Simulation summary

rMS-RPBEl gives the WRh5(10-10) surface (P-62m) (16.3 Å thick) a density of states within about 0.2 eV of the Fermi level of 1.197 states/eV per atom.